## Ga₄CoRh₂La in R3̄m, neutral interstitial rhodium (Rhᵢ), supercell of 32 atoms
DFT-PBEsol results
average DOS within approximately ±0.4 eV of the Fermi level: 0.519 states/eV per atom

## W2Mo3S4Se6 in Cm, neutral S-on-Se antisite (site 6 of 6), 30-atom cell, from the pure elements
SevenNet-l3i5+D3(BJ) (machine-learned potential) results
formation enthalpy: -0.5 eV

## Mn₄ScLuC₄ in F222
DFT-HSE06 results
remark: doubtful: the cell and its end members may not have kept one structure
energy of mixing ΔE_mix (reference states: ScMn₂C₂ and LuMn₂C₂, both in space group Fddd): 3.585 meV per atom

## Co2Rh3NiAl6 in Immm
HISS results
remark: doubtful: the cells may be in different spin or electronic states, so their differences needn't come from the stated change
energy of mixing ΔE_mix (reference states: Rh₅NiAl₆ and Co₅NiAl₆, both in space group Immm): 81.08 meV per atom

## Sn₆Mg₅Ca in C2/m, (0 1 0)-oriented surface, slab thickness = 21.5 Å
rev-vdW-DF2 results
remark: doubtful: it includes the strain energy of another functional's geometry
specific surface energy: 0.6 J m-2

## Al₂Ga₂InP₅ in Cm
MACE-MPA-0 (machine-learned potential) results
incompressibility: 85 GPa

## InTiZr₂ in P4/mmm, neutral indium vacancy (V_In), supercell of 32 atoms
r²SCAN+SOC results
average DOS within approximately ±0.4 eV of the Fermi level: 1.107 states/eV per atom

## SnVS₃Te in P3m1
rVV10 results
average DOS within approximately ±0.4 eV of the Fermi level: 0.476 states/eV per atom
spin polarization ratio near the Fermi energy: 69.19 %
maximum atom-resolved spin moment: 1.239 Bohr magnetons

## ScKSe₂ in R3m
PET-MAD-S 1.6 (machine-learned potential) results
ΔEf: -1.9 eV/atom

## CrNb₂Ba₃O₉ in P3̄m1
DFT-PBEsol results
net magnetization: 0.1 μB per atom

## Mg₆SiO₈ in Fm3̄m, gold-for-magnesium substitution (Au_Mg), 1/12 substitution
PBEsol+D3 results
remark: doubtful: it includes the strain energy of another functional's geometry
ΔE_sub: 7.8 eV

## TiZr₂Mg₂ in I4/mmm
DFT-r2SCAN results
length of lattice vector a: 3.044 angstrom
unit-cell parameter c: 23.47 angstrom
crystal density: 4.259 g/cc
average nearest-neighbor distance: 3.021 angstrom
shortest interatomic distance d_min: 3.006 angstrom

## Bi₂RhMg₆ in P6̄2m
optB88-vdW results
remark: doubtful: it includes the strain energy of another functional's geometry
ΔEf: -0.3 eV/atom

## In5GaTeSe5 in P3m1
HSE06+D3(BJ) results
calculated maximum gap around the Fermi energy: 0.911 eV
calculated energy gap between occupied and unoccupied states: 0.911 eV

## Sb₂S₃ (diantimony trisulfide) in P2₁/c, two-dimensional (2D) nanosheet, thickness 1 layer
HSE06+D3 results
calculated min. direct gap: 2.999 eV
expt.: bulk Sb2S3 (Pnma): smallest direct gap 1.72 eV (single crystal, direct, optical absorption)

## Ga₃Y₁₀As₃ in P6̄2m, neutral yttrium vacancy (V_Y) (3-fold site), supercell of 32 atoms
DFT-r2SCAN results
average DOS within approximately ±0.4 eV of the Fermi level: 0.645 states/eV per atom